DFT results

| Compound | Symmetry | System | Theory | Remark | Result |
|---|---|---|---|---|---|
| ordered HfSe₀.₇₅Te₁.₂₅ | P3m1 | Te_Se⁰ center (site 3 of 3), cell size N_atoms = 36 | DFT (LDA) | - | DOS within ~0.4 eV of EF 0.252 states/eV per atom |
| ZrVS₄ | - | 2D slab | DFT-PBE | - | DOS within ~0.4 eV of EF 0.493 states/eV per atom; electron spin polarization in an energy window around EF 69.41 %; largest local spin magnetic moment μ_spin 0.959 Bohr magnetons |
| Li₅Sn₂ | R-3m | V_Li⁰ center (next to 5 Li and 3 Sn), cell size N_atoms = 28 | r2SCAN+rVV10 | - | DOS within ~0.4 eV of EF 0.177 states/eV per atom |
| Mg₇V | Fm-3m | - | LAK | not the ground state | DOS within ~0.4 eV of EF 0.544 states/eV per atom; electron spin polarization in an energy window around EF 9.37 %; largest local spin magnetic moment μ_spin 2.743 Bohr magnetons |
| YHg | Pm-3m | - | DFT-PBEsol | - | DOS within ~0.4 eV of EF 0.954 states/eV per atom |
| α′-Ag3In | Pm-3m | neutral In-on-Ag antisite, 32-atom cell | DFT-PBE | doubtful | DOS within ~0.4 eV of EF 0.326 states/eV per atom |
| hcp Ag | P6₃/mmc | - | DFT-PBE | doubtful | DOS within ~0.4 eV of EF 0.275 states/eV per atom |
| HfMoSi | Pnma | - | DFT-r2SCAN | - | DOS within ~0.4 eV of EF 0.400 states/eV per atom |
| MoSiC₂ | P3m1 | - | DFT-PBEsol | - | DOS within ~0.4 eV of EF 0.481 states/eV per atom |
| Bi₂TiAlO₆ | I4mm | - | DFT-PBEsol | - | DOS within ~0.4 eV of EF 0.265 states/eV per atom; electron spin polarization in an energy window around EF 25.31 %; largest local spin magnetic moment μ_spin 0.315 Bohr magnetons |
| V2TaNbO8 | Pmm2 | - | DFT-PBEsol | - | DOS within ~0.4 eV of EF 0.319 states/eV per atom; electron spin polarization in an energy window around EF 65.40 %; largest local spin magnetic moment μ_spin 1.580 Bohr magnetons; VNbO₄–VTaO₄ mixing energy (Pmma endmembers as reference) -2.462 meV atom⁻¹ |
| B2 NiAl | - | Bᵢ⁰ center, cell size N_atoms = 32 | DFT-r2SCAN | - | DOS within ~0.4 eV of EF 0.389 states/eV per atom |